| Compound | Symmetry | Case | Functional | Remark | Result |
|---|---|---|---|---|---|
| bare rutile TiO2(110) | - | ordered monolayer of the carboxylic acid C12H25NO2 (R-COOH → RCOO* + H*, R = 11-aminoundecyl, H* on a surface anion), 3.49 molecules per nm², 2 per cell | rev-vdW-DF2 | this kind of calculation missed its lab check; sensitive to the slab's thickness; protons moved, so the layer isn't quite the equation's product | z_max(molecules) − z_max(uncoated surface), excluding H atoms 10.7 angstrom |
| Zr_Pt defect in a free-standing 1T-PtSe2 monolayer | - | - | rev-vdW-DF2 | not checked against measurements | formation energy when neutral (from hcp Zr and fcc Pt) -2.49 eV |
| Pt | Fm-3m, No. 225 | Ru replacing Pt at the coherent twin interface with (111) twin plane | PBEsol on r2SCAN geometries | not checked against measurements; this method finds another magnetic state | E_seg at the site nearest the fault plane, negative for binding -0.009 eV; E_seg at the most stable site near the fault, negative for binding -0.025 eV |
| In2O3 in the amorphous phase | - | In atom (bonded to 6 O; 3.68 Å from the defect) at interstitial H (charge +1; as a hydroxyl; nearest metals In at 2.4 Å, In at 2.7 Å, In at 2.7 Å, In at 2.8 Å and In at 2.8 Å) | HSE06 on r2SCAN geometries | such values missed their lab check, which had only other elements; a learned potential made the glass | ¹¹⁵In NMR quadrupolar coupling parameter C_Q 160 MHz |